| crystal | space group | theory | remark | result |
|---|---|---|---|---|
| Ru4BiY3O14 | R-3m | r2SCAN | - | site magnetic moment (max.) 1.18 μ_B; μ_0M 0.00 T; FM stabilisation energy against the most favourable competing order -85 meV per magnetic atom |
| CsUF6 | R-3 | r2SCAN+rVV10 | the magnetic order is undecided | site magnetic moment (max.) 0.87 μ_B; μ_0M 0.08 T; FM stabilisation energy against the most favourable competing order 0.0 meV per magnetic atom |
| Ta3GdO9 | P2_1/m | r2SCAN+rVV10 | - | site magnetic moment (max.) 6.89 μ_B; μ_0M 0.00 T; FM stabilisation energy against the most favourable competing order -1 meV per magnetic atom |
| CrFe8Li16B7O32 | C2 | HSE06 | the magnetic order is undecided | site magnetic moment (max.) 3.80 μ_B; μ_0M 0.13 T |
| V2AgO6 | P-1 | r2SCAN+U | - | site magnetic moment (max.) 0.37 μ_B; μ_0M 0.00 T; FM stabilisation energy against the most favourable competing order -47 meV per magnetic atom |
| Ni2GdP2 | I4/mmm | r2SCAN | - | site magnetic moment (max.) 7.03 μ_B; μ_0M 0.00 T; unsigned degree of spin polarisation at E_F 0.00 %; FM stabilisation energy against the most favourable competing order -5 meV per magnetic atom |
| Cr5N6 | P63/mcm | r2SCAN | - | site magnetic moment (max.) 2.24 μ_B; μ_0M 0.00 T; FM stabilisation energy against the most favourable competing order -78 meV per magnetic atom |
| RuCoSrO5 | C2/c | HSE06 | - | site magnetic moment (max.) 2.83 μ_B; μ_0M 0.11 T; FM stabilisation energy against the most favourable competing order -206 meV per magnetic atom |